Calculated properties

formula	system	theory	remark	lower limit of log10 of the uptake rate on Ru(0001) over that on crystalline HfO2 (150 °C)	lower limit of log10 of the uptake rate on Ru(0001) over that on crystalline HfO2 (250 °C)	lower limit of log10 of the uptake rate on Ru(0001) over that on crystalline HfO2 (350 °C)	upper limit of log10 of the uptake rate on Ru(0001) over that on crystalline HfO2 (150 °C)	upper limit of log10 of the uptake rate on Ru(0001) over that on crystalline HfO2 (250 °C)	upper limit of log10 of the uptake rate on Ru(0001) over that on crystalline HfO2 (350 °C)
bare Ru(0001) versus hydroxylated monoclinic HfO2(-111), with 2.3 terminal OH and 2.3 bridging OH per nm²	initial uptake of tricarbonyl(trimethylenemethane)ruthenium with no inhibitor, precursor pressure at the surface 10 Pa	transition-state theory on rev-vdW-DF2//r2SCAN+rVV10 (no better than guessing on published processes)	this method missed its lab check on sticking probabilities; first steps on ideal surfaces, not a film's selectivity; the limits are for a further step that takes 1 s or no time; this approach missed its lab check on selectivity; uptake on Ru(0001) may be too high	7.0	6.8	6.7	13.2	13.4	12.0